DFT results

RPBE on rescaled r2SCAN geometries predicts that a freestanding [2-1-10]-oriented nanowire, 0.43 nm in diameter, of TaN (P-6m2, hexagonal) (wire stoichiometry Ta$_{2}$N$_{2}$, 4 atoms in the 1D unit cell) (remark: this method missed its lab check on elements' work functions) has a work function of 4.09 eV. r²SCAN gives a free-standing 1.73 nm diameter [100] nanowire of Al3Sc (Pm-3m) (56 atoms per repeat, as Al42Sc14) (remark: this method missed its lab check on elements' work functions) a work function of 3.78 eV.